PBEsol on HSE06 geometries run on HfO₂/SiO₂/Si(001), interstitial O (charge 0; 1.4 Å into the amorphous SiO2 from the Si/SiO2 interface at the channel's upper face; nearest its centre are O at 0.0 Å, Si at 1.6 Å and Si at 1.6 Å) in a stack (remark: atoms' shifts narrowly missed their lab check; one small model of the interface; atoms move off their sites) finished: initial-state Si 2p binding-energy shift caused by the defect (mean over 2 atoms 1.6 Å from the defect's centre) = -0.14 eV, initial-state O 1s binding-energy shift caused by the defect (one atom 2.6 Å from the defect's centre, the 3rd highest in value of 3 sorts there) = -0.23 eV, initial-state O 1s binding-energy shift caused by the defect (mean over 2 atoms 2.6 Å from the defect's centre, the 2nd highest in value of 3 sorts there) = -0.07 eV, initial-state O 1s binding-energy shift caused by the defect (one atom 2.6 Å from the defect's centre, the highest in value of 3 sorts there) = 0.01 eV, initial-state O 1s binding-energy shift caused by the defect (one atom 2.7 Å from the defect's centre) = -0.01 eV, initial-state O 1s binding-energy shift caused by the defect (one atom 3.3 Å from the defect's centre) = 0.04 eV